Calculated properties

crystal; space group; case; functional; result
Ba3B2C4N4; C2/m; -; r2SCAN+rVV10; "theoretical density 3.68 g/cm³; decomposition energy (negative if stable) 412 meV/atom; cohesive energy per atom 5.81 eV per atom"
HfCoSn; P-62m; -; r²SCAN; "highest magnetic moment on any atom 1.24 Bohr magnetons; volume magnetization μ_0M 0.00 T; absolute spin polarisation at the Fermi level 0.0 %; FM stabilisation energy against the most favourable competing order -73 meV per magnetic atom"
ThBeSi; P63/mmc; -; phonons alone in r2SCAN, at 300 K; electron MFP at 300 K from r²SCAN 27.3 nm
BaMg4B5; P4/mmm; -; r²SCAN; average volume per atom 16.2 Å³/atom
CaSn4; I4/m; -; r²SCAN; average volume per atom 27.6 Å³/atom
Y2CuAg2; I4/mmm; -; r²SCAN; "theoretical density 7.19 g/cm³; decomposition energy (negative if stable) 47 meV/atom; cohesive energy per atom 3.83 eV per atom; total density of states (TDOS) at E_F 0.70 per eV per atom"
CoNiCuGa3; P2/m; -; r²SCAN; average volume per atom 14.2 Å³/atom
NbSeCl; P-3m1; temperature: 300; r2SCAN+rVV10; "r2SCAN-BTE phonon thermal conductivity at 300 K, maximised over all directions 41.47 W/mK; isotopically pure average lattice thermal conductivity at 300 K (r2SCAN, BTE) 29.69 W/mK; four-phonon (4ph) share of scattering among the phonons responsible for heat transport at 300 K from the Peierls–Boltzmann equation in r2SCAN 3 %; thermal-conductivity-weighted median phonon mean free path at 300 K from r2SCAN BTE calculations 75.0 nm"
Li2H; P-3m1; -; r2SCAN, from the optical spectrum; Drude plasma frequency 4.80 eV
magnesium thioindate (MgIn2S4); P-3m1; -; r2SCAN+rVV10; "separation ΔE between the top valence band and the next lower band at the hole band edge 0.00 eV; minimum energy separation to the next conduction band for states near the CBM 0.84 eV; minimum energy spacing between the highest and second-highest valence bands near the band edge 0.00 eV; average effective mass of the heavier carrier 3.18 m_0"
Ag2YBiS4; R-3m; -; GGA-PBE; "lightest principal electron mass 0.155 m_0; maximum directional electron effective mass 0.747 m_0; electron density-of-states effective mass 0.245 m_0; vertical energy gap from the conduction band edge to the next band up 1.46 eV; effective hole mass m_h* along the direction of smallest mass 0.535 m_0; m_h* along the heaviest direction 0.832 m_0"
ScCuGe; P-62m; -; PBEsol, at 300 K with vibrations; vibrationally corrected PBEsol equilibrium volume at 300 K 15.91 Å³/atom
KZnAs; P63/mmc; -; r²SCAN; "theoretical density 3.78 g/cm³; decomposition energy (negative if stable) -102 meV/atom"
CsTl(NO3)2; R3m; -; DD-r2SCANH with spin-orbit coupling; calculated bandgap 6.90 eV
LiGa(CN)4; P-43m; -; r2SCAN+D4; "theoretical density 1.47 g/cm³; decomposition energy (negative if stable) 431 meV/atom"
Tl2HgBr4; P21; -; r2SCAN+rVV10; "min. optical phonon freq. (Γ point) 16 cm-1; max. Gamma-point phonon frequency (incl. LO/TO splitting) 175 cm-1; mean infrared-active phonon frequency 45 cm-1"